First-principles data

Ge dangling bond with three Ge back-bonds in the near-interface region of Ge(110) covered by GeO2, depth in Ge = 0.7 Å, relative to interface 2 by HSE06 (remark: one site in one model) -> net spin moment (charge state -1) 0.00 μB, length of the Ge atom's shortest bond, to Ge (charge state -1) 2.491 Å, intrinsic atomic orbital (IAO) charge of the Ge atom (charge state -1) -0.07 e
interstitial C near the a-SiO2/a-InGaZnO4 interface, 1.4 Å deep in a-InGaZnO4 from interface 2, 1 Ga + 2 O bonded in charge state +2, 2 O + 1 Zn bonded in charge state 0 by HSE06 (remark: one site in one model) -> net spin moment (charge state +1) 1 μB, length of the C atom's shortest bond, to O (charge state +1) 1.251 Å, intrinsic atomic orbital (IAO) charge of the C atom (charge state +1) 0.31 e, largest Hirshfeld spin of one atom, on In (charge state +1) 0.28 μB
nitrogen dangling bond with three Ga neighbours plus an added F atom, near the interface of SiO2 grown on the polar faces of Al0.25Ga0.75N, interface 2 (SiO2 on N-polar Al0.25Ga0.75N(000-1)), 1.1 Å into the Al0.25Ga0.75N by HSE06 (remark: one site in one model; the passivant also bonds to other atoms) -> net spin moment (charge state +1) 1 μB, length of the F atom's shortest bond, to N (charge state +1) 1.366 Å, intrinsic atomic orbital (IAO) charge of the F atom (charge state +1) -0.08 e, largest Hirshfeld spin of one atom, on N (charge state +1) 0.70 μB
an S vacancy with added H near the interface of amorphous HfO2 on monolayer WS2, 1.5 Å into the monolayer WS2 from interface 1 by HSE06+D3(BJ) (remark: one site in one model; the passivant doesn't stay bonded at the defect; its depth differs with its charge) -> net spin moment (charge state +1) 0.00 μB, length of the H atom's shortest bond, to O (charge state +1) 0.965 Å, intrinsic atomic orbital (IAO) charge of the H atom (charge state +1) 0.35 e
C on Si's site with added H near the interface of Si3N4 on Si(001), 3.8 Å into the Si from interface 1 by HSE06 (remark: one site in one model) -> net spin moment (charge state +1) 0.00 μB
an O vacancy with added H near the interface of amorphous La2O3 on amorphous SiO2, 6.0 Å into the amorphous SiO2 from interface 1 by HSE06 (remark: one site in one model) -> net spin moment (charge state -1) 0.00 μB, length of the H atom's shortest bond, to Si (charge state -1) 1.459 Å, intrinsic atomic orbital (IAO) charge of the H atom (charge state -1) -0.16 e
near-interface V_O–F defect in the m-HfO2(001)/a-SiO2 stack, distance to interface 1 = 0.7 Å, in m-HfO2 by HSE06 (remark: one site in one model; its rebonding leaves an atom further out short of a bond) -> net spin moment (charge state 0) 1 μB, length of the F atom's shortest bond, to Hf (charge state 0) 1.999 Å, intrinsic atomic orbital (IAO) charge of the F atom (charge state 0) -0.43 e, largest Hirshfeld spin of one atom, on Si (charge state 0) 0.68 μB
silicon adatom on a single layer of WSi2N4 in vacuum, with no substrate by HSE06 (remark: such sites, shapes and spins missed their lab check) -> net spin moment (charge +1) 1 μB, net spin moment (charge 0) 2 μB, net spin moment (charge -1) 1 μB
interstitial Fe near the interface of SiO2 on Si(001) (model 2), 1.5 Å into the Si from interface 1, bonded to 4 O at charge +2, bonded to 6 Si at charge -2 by HSE06 (remark: one site in one model; its rebonding leaves an atom further out short of a bond; the defect moves or rebonds away from this site) -> net spin moment (charge state -2) 0.00 μB, length of the Fe atom's shortest bond, to Si (charge state -2) 2.077 Å, intrinsic atomic orbital (IAO) charge of the Fe atom (charge state -2) -0.13 e
one O2 molecule on suspended single-layer hexagonal BN containing a triangular four-atom vacancy, one N and its three neighbours removed, with 6 edge atoms each passivated by a single H, at the physisorption minimum by rev-vdW-DF2 on r²SCAN+rVV10 geometries -> net spin moment 2 μB
extra Cl atom at an interstitial site near the SiO2/Si3N4 interface, amorphous SiO2 layer, 2.5 Å away from interface 2, bonded to 1 nitrogen when the charge is +1 and to 1 silicon when it is -1 by HSE06 (remark: one site in one model) -> net spin moment (charge state 0) 1 μB, intrinsic atomic orbital (IAO) charge of the Cl atom (charge state 0) -0.05 e, largest Hirshfeld spin of one atom, on Cl (charge state 0) 0.78 μB
Ga vacancy near the interface of an Al2O3 layer on an In0.5Ga0.5As(110) substrate, in In0.5Ga0.5As, 9.1 Å off interface 2, lower face (110) of In0.5Ga0.5As against Al2O3, bonded to 4 As by HSE06 (remark: one site in one model; the defect moves or rebonds away from this site) -> net spin moment (charge state 0) 1 μB, shortest distance across the vacancy, As-As (charge state 0) 2.47 Å, largest Hirshfeld spin of one atom, on Ga (charge state 0) 0.26 μB
O vacancy with 2 N in place of 2 O beside it near the interface of orthorhombic Hf0.5Zr0.5O2(100) on amorphous Al2O3, z = 0.0 Å into amorphous Al2O3, with z = 0 at interface 1 by HSE06 (remark: one site in one model; involves a charge at which two N have bonded as N2 or its anion) -> net spin moment (charge state +4) 0.00 μB
O at an interstitial site near the interface between (11-20)-oriented 4H-SiC and its SiO2 overlayer, located 0.4 Å inside the amorphous SiO2 layer from interface 2, coordinated by 1 C + 2 Si at charge 0 and by 2 Si at charge -2 by HSE06 (remark: one site in one model) -> net spin moment (charge state 0) 0.00 μB, length of the O atom's shortest bond, to C (charge state 0) 1.447 Å, intrinsic atomic orbital (IAO) charge of the O atom (charge state 0) -0.66 e
near-interface Si vacancy, SiO2 on relaxed (001) Si0.25Ge0.75, at a depth of 0.2 Å in amorphous SiO2 from interface 1, with 2 O and 2 Si nearest neighbors by HSE06 (remark: one site in one model) -> net spin moment (charge state 0) 0.00 μB, shortest distance across the vacancy, O-Si (charge state 0) 1.67 Å
O-vacancy defect near the interface between Al2O3 and Al0.25Ga0.75N(0001), 3.1 Å inside the a-Al2O3 layer, measured from interface 1 with the Ga-face (0001) of Al0.25Ga0.75N, site bonded to 3 Al atoms by HSE06 (remark: one site in one model) -> net spin moment (charge state 0) 0.00 μB, shortest distance across the vacancy, Al-Al (charge state 0) 2.96 Å
H at an interstitial site near the interface between (0001)-oriented 4H-SiC and its Al2O3 overlayer, 0.4 Å into a-Al2O3 from interface 2 (C-face 4H-SiC(000-1)/Al2O3), coordinated by 1 C in charge state +1, by 1 C in charge state -1 by HSE06 (remark: one site in one model; the H stays a proton, with its electrons on the stack's own atoms) -> net spin moment (charge state 0) 1 μB, length of the H atom's shortest bond, to O (charge state 0) 0.981 Å, intrinsic atomic orbital (IAO) charge of the H atom (charge state 0) 0.36 e, largest Hirshfeld spin of one atom, on C (charge state 0) 0.52 μB
Si on Ga's site in free-standing monolayer GaTe by HSE06 (remark: such sites, shapes and spins missed their lab check) -> net spin moment (charge +1) 0.0 μB, distance from the Si atom to its nearest neighbour, Ga (charge +1) 2.45 Å, Bader charge of the Si atom (charge +1) 0.59 e, net spin moment (charge 0) 1 μB, distance from the Si atom to its nearest neighbour, Ga (charge 0) 2.48 Å, Bader charge of the Si atom (charge 0) 0.40 e
a Ge dangling bond (backed by three Ge) with N in place of the Ge near the interface of SiO2 on Ge(001), 1.0 Å into the Ge from interface 2 by HSE06 (remark: one site in one model) -> net spin moment (charge state -1) 1 μB, length of the N atom's shortest bond, to Ge (charge state -1) 1.917 Å, intrinsic atomic orbital (IAO) charge of the N atom (charge state -1) -0.86 e, largest Hirshfeld spin of one atom, on Ge (charge state -1) 0.12 μB
vacant O site with H introduced at the defect near the boundary between Si4O5N2 and (001)-oriented Si, z = 1.5 Å into amorphous Si4O5N2, with z = 0 at interface 1 by HSE06 (remark: one site in one model; the passivant doesn't stay bonded at the defect; its rebonding leaves an atom further out short of a bond) -> net spin moment (charge state 0) 1 μB, length of the H atom's shortest bond, to Si (charge state 0) 1.488 Å, intrinsic atomic orbital (IAO) charge of the H atom (charge state 0) -0.18 e, largest Hirshfeld spin of one atom, on Si (charge state 0) 0.40 μB
vacancy on a Si site near the interface of pseudomorphic Si on Si0.75Ge0.25(001), Δz = 2.0 Å into Si from interface 1, site with coordination 4 (all Si) by HSE06 (remark: one site in one model) -> net spin moment (charge state -2) 0.00 μB, shortest distance across the vacancy, Si-Si (charge state -2) 2.58 Å
a Ga vacancy near the interface of pseudomorphic Al0.25Ga0.75N on GaN(0001), 1.0 Å into the GaN from interface 1, the Ga face, (0001), of GaN against Al0.25Ga0.75N, at a site bonded to 4 N by HSE06 (remark: one site in one model) -> net spin moment (charge state -3) 0.00 μB, shortest distance across the vacancy, N-N (charge state -3) 3.49 Å
an O vacancy with added 2 F near the interface of SiO2 on Si0.75Ge0.25(001) strained to Si, 1.8 Å into the amorphous SiO2 from interface 1 by HSE06 (remark: one site in one model; its depth differs with its charge) -> net spin moment (charge state 0) 0.00 μB
interstitial O near the a-HfO2/a-InGaZnO4 interface, 6.1 Å into the amorphous InGaZnO4 from interface 1, bonded to 1 In + 1 O + 1 Zn at charge 0, bonded to 3 Ga + 1 In at charge -2 by HSE06 (remark: one site in one model) -> net spin moment (charge state -2) 0.00 μB, length of the O atom's shortest bond, to Ga (charge state -2) 1.915 Å, intrinsic atomic orbital (IAO) charge of the O atom (charge state -2) -0.80 e